α-quartz SiO2(0001) (9.7 geminal silanols per nm²) with adsorbed NO, molecular adsorbate, areal density 0.70 nm⁻² by r2SCAN+rVV10 => shortest non-bonded adsorbate N to surface Si distance 3.46 angstrom, largest Δr(N–O) upon adsorption -0.001 angstrom
Ga2O3 (amorphous), O atom (bonded to 3 Ga at 1.85 to 1.98 Å), melt-quench model no. 1, without defects by LAK on r2SCAN geometries (remark: such values missed their lab check; a learned potential made the glass) => ¹⁷O quadrupolar coupling constant C_Q -4.56 MHz
reaction vtms* → Si(CH3)2(CHCH2)* + CH3* on Cu(111), vtms: vinyltrimethylsilane, SiC5H12 by RPBE//rev-vdW-DF2 => transition-state energy relative to the gas-phase reactant 2.46 eV
cyclo[CCHCH2CH(O)CHCH]* → cyclo[CCHCHCH(O)CHCH]* + H* on Ru(10-15) by rev-vdW-DF2 => C–H distance in the transition state, breaking bond 1.39 angstrom, abs(ν_imag) at the TS, rigid slab 515 cm⁻¹, net QTAIM charge on the adsorbate in the transition state -1.02 e, ZPVE correction to the forward barrier height -0.12 eV
gas-phase reaction Zr(NMe2)3(OH) → Zr(NMe2)3 + OH by r2SCAN-D4//PBE0-D3(BJ) (remark: not checked against measurements) => bond dissociation enthalpy (BDE) at 298 K 513.5 kJ/mol
Y-Re compound YRe2 (space group P63/mmc), relaxed using the r2SCAN functional by HSE06 + Boltzmann transport with a constant mean free path (remark: the same calculation in r2SCAN missed its lab check; the mean Hall coefficient's sign depends on the scattering that is assumed) => ordinary R_H (B ∥ a, B → 0, 295 K) -2.38 ×10⁻¹⁰ m³/C, ordinary Hall resistivity per unit field ρ_H/B at 295 K for weak B along c (negative for electron-like conduction) 1.47 ×10⁻¹⁰ m³/C, 295 K ordinary Hall coeff. (low field, avg. over directions, − for electrons, + for holes) -1.10 ×10⁻¹⁰ m³/C
hydroxylated m-ZrO2(-111) with 4.5 × 10¹⁴ bridging OH/cm², full inhibitor layer of ethanol (bound by EtOH + OH* → C2H5O* + H2O), 1.33 nm² surface unit cell, packing density 4.5 molecules/nm² by HSE06-D3(BJ)//r2SCAN+rVV10 (remark: r2SCAN+rVV10 missed its lab check on layers' densities and losses) => average ΔE of reaction per molecule -0.25 eV, re-adsorption reaction energy of the least strongly bound molecule -0.20 eV
amorphous Si3N4, surface groups: 4.3 NH2/nm² + 4.3 NH/nm², reaction N-H* + AlHMe2 → N-AlMe2* + H2 (AlHMe2 = hydridodimethylaluminium), A = 1.16 nm², P = 10 Pa by transition-state theory on optB88-vdW//r2SCAN+rVV10 (remark: r2SCAN+rVV10 missed its lab check on sticking probabilities; a higher saddle may lie on the way; its edge-sharing tetrahedra may be unusually reactive; one patch of a glass that a learned potential made; the slab has a lower form) => Arrhenius activation energy of the reaction from the adsorbed state at 250 °C 0.62 eV, log10 of the forward rate constant from the adsorbed state (s⁻¹) at 250 °C 7.1, log10 of the backward rate constant (s⁻¹) at 250 °C 10.6, log10 of the reaction probability per surface collision at 250 °C 0.0
diamond cubic Si (space group Fd-3m), C on Si's site next to Zn on Si's site, net spin 2 μB at charge 0 and 1 μB at charge -1 by DD-r2SCAN (remark: the spin is unsure; from an extrapolated curve; such barriers missed their lab check, and real ones can be far lower) => classical thermal barrier for electron capture from the 1D configuration-coordinate model, starting charge state 0 0.61 eV, classical hole capture barrier at charge -1 from the configuration coordinate diagram 0.13 eV
bromellite (beryllium monoxide), N_O center by HSE (remark: a charge may not be stable; the carriers may be the host's own; the host's gap may be too narrow; not checked against measurements) => (4+/3+) transition level above the valence band 0.21 eV, (4+/3+) transition level below the conduction band 9.35 eV
interstitial O in amorphous InGaZnO4 (cooled at 3 K/ps), at a site where it rests at charge 0 as a peroxide ion, with O bonded to Ga at 1.98 Å, In at 2.39 Å, In at 2.48 Å, and O bonded to Zn at 2.09 Å, Zn at 2.12 Å, Ga at 2.13 Å by DD-PBE0 (remark: a learned potential made the glass; not checked against measurements, and a related check on crystals missed; a single hole may be bound too weakly; one site in one model) => (0/1-) acceptor level below the conduction band 0.68 eV, acceptor ionization energy (0/1-) 2.91 eV
baddeleyite-type hafnium(IV) oxide, C_i center, spin-polarized, total moment 1 μB at charge state +1 and 0 μB at charge state 0 by r²SCAN (remark: such barriers missed their lab check, and real ones can be far lower) => classical thermal barrier for electron capture from the 1D configuration-coordinate model, starting charge state +1 0.02 eV, Marcus electron-capture barrier, q = +1 0.01 eV
atomic phosphorus incorporated interstitially in tetragonal MoSi2 just below its Si-terminated (112) facet, most stable subsurface site at depths of 2.15 to 4.3 Å, 1.2 P per nm² by rev-vdW-DF2 (remark: metastable, as a structure with a displaced host atom lies over 1 eV lower) => height of the phosphorus atom over the uppermost atoms of the pristine surface -3.91 angstrom, distance between P and the closest Si atom 2.16 angstrom, distance between P and the closest Mo atom 2.23 angstrom, net charge on phosphorus (Bader partitioning) -1.46 e
otherwise H-terminated Ge(110), band of the symmetric Si-Cl stretch of Cl bonded to Si (one mode per cell) at the reacting site after the step SiH2Cl2(g) → SiHCl2* + H* (at two bonded surface atoms (bare Ge and bare Ge)), cell area 1.4 nm² by rev-vdW-DF2 (remark: the product may have lower forms) => harmonic frequency 493 cm⁻¹
Pt-Ag compound PtAg3 (space group Pm-3m), relaxed using the r2SCAN functional by HSE => ρ₀λ product (constant mean free path approximation) 10.6 ×10⁻¹⁶ Ω m²
AlH3Br adsorbate on Al-terminated γ-TiAl (110) by rev-vdW-DF2 (remark: this method missed its lab check; a bond is so stretched that an adsorbate may be little more than its pieces; some starts fell apart, so it may be short-lived) => formation energy E_f with respect to solid aluminum and gaseous HBr and H2 -2.61 eV
zinc-blende SiGe, nearest-neighbor Ga_Si–H_i pair, an ordered alloy, charge 0, Cs symmetry, atom: the defect's H, with 1 Ge and 1 Ga as neighbours by r²SCAN => on-site IFC along the stiffest principal axis (rest of the lattice fixed) 17.5 eV/Å², on-site force constant along the intermediate principal axis (all other atoms fixed) 0.40 eV/Å², E_ZP(H) − E_ZP(D) in the harmonic approximation 48 meV
the Σ29 (423)[11-2] symmetric tilt grain boundary in fcc Au by LAK + Landauer transport (remark: the same calculation in r2SCAN missed its lab check) => specific resistance (resistance × area) 0.289 fΩ m², mean electron reflection probability 20.1 %, Landauer conductance divided by cross-sectional area 0.6935 ×10¹⁵ S/m²
Ag (space group Fm-3m), Cd on Ag's site by GGA-PBEsol (remark: this method missed its lab check) => trace of the relaxation volume tensor 2.7 Å^3, biaxial strain coefficient of the formation energy, (111) plane, tensile strain positive -22 meV/%, strain coefficient of the formation energy for uniaxial stress along [100], tension positive -3 meV/%
Al segregated to the coincidence interface between Mo(110) and body-centered cubic Ta(110), substituting on the most compressed Mo site, one solute atom per 0.63 nm², matched at 9:8 surface cells, rotated by 19.5°, Ta strained by 1.1% and 1.1% by r²SCAN (remark: not checked against measurements; an idealized interface, with no sites tried inside the Ta; an atom of the conductor has entered the other material) => solute segregation energy, referenced to a substitutional site in bulk Mo (negative values favour segregation) 0.13 eV
wurtzite aluminium nitride (space group P63mc), Sn_Al center, charge state +1, free-carrier scattering neglected, directionally averaged by HSE06 (partly with r2SCAN force constants) + T-matrix and Boltzmann transport (remark: the same calculation in r2SCAN missed its lab check on dopants that give free carriers; the defect's scattering is probably a little low) => κ_ph (T = 300 K, n_def = 1 × 10¹⁷ cm⁻³) 338 W/m-K, lattice thermal conductivity at 300 K for a defect concentration of 1 × 10¹⁸ cm⁻³ 325 W/m-K, lattice heat conductivity for 1 × 10¹⁹ defects per cubic centimeter at 300 K 262 W/m-K, k_ph (300 K, defect conc. 1e20 cm⁻³) 136 W/m-K, 300 K lattice thermal conductivity at a defect density of 1E21 cm-3 41.8 W/m-K
gaseous TaMe5, name: pentamethyltantalum by B2GP-PLYP-D3(BJ)//ωB97X-D3(BJ) (remark: not checked against measurements) => vertical ionization potential 8.84 eV, adiabatic ionisation energy to the rearranged cation 7.60 eV, EA_v 0.08 eV, electron affinity (adiabatic) 0.36 eV, anion vertical electron detachment energy (VEDE) 0.72 eV
nickel monoaluminide (space group Pm-3m), (5 -1 1)-oriented surface, unreconstructed, vicinal to Al-ended (100), lowest-energy edge termination in PBEsol at midway chemical potentials, whose least coordinated atom is Al with 7 neighbours, with 1 fewer Al atom per period than the crystal and its terraces would have by RPBE on rescaled PBEsol geometries (remark: not checked against measurements) => γ_surf (chemical potentials midway between the pure elements' limits) 1.87 J/m^2
Cl substituting for Co at the coincidence interface of B20 CoSi(001) with Ti-terminated TiN(111), one solute atom per 1.15 nm², matched at 6:15 surface cells, rotated by 0°, TiN strained by 1.5% and -2.4% by r²SCAN (remark: not checked against measurements; an idealized interface, with no sites tried inside the TiN; the host has moments that may be an artifact; the interface was relaxed in a higher electronic state; the solute relaxes over 1 Å off that site) => energy of the solute at its most stable segregation site minus that on a substitutional site in bulk CoSi -4.06 eV